{"compound": "monoclinic HfO2", "space_group": "P21/c", "system": "Ba on Hf's site next to W on Hf's site, charge -2, spin 1, about C1 symmetry, nucleus: O with 2 Hf at 2.05 to 2.07 Å and 1 W at 2.08 Å, 2.08 Å from the atom with the most spin", "method": "HSE06", "net p spin on the atom (in its PAW sphere) [electrons]": 0.016}
{"compound": "w-aluminium nitride", "system": "H in an interstitial position neighboring a Be dopant on an Al site, charge -1, spin 1/2, about Cs symmetry, nucleus: N with 1 Be at 1.86 Å, 3 Al at 1.87 to 1.91 Å and 1 H at 2.01 Å, 2.01 Å from the atom with the most spin, mean of 2 alike", "method": "HSE06", "remark": "this charge is never the stable one", "net p spin on the atom (in its PAW sphere) [electrons]": 0.059}
{"compound": "α-Al2O3", "space_group": "R-3c", "system": "Mg on Al's site next to Y on Al's site, charge +2, spin 3/2, about C1 symmetry, nucleus: O with 2 Al at 1.91 to 1.92 Å, 1 Mg at 2.00 Å, 1 Y at 2.12 Å and 1 O at 2.18 Å, 2.62 Å from the atom with the most spin", "method": "HSE06", "net p spin on the atom (in its PAW sphere) [electrons]": 0.259}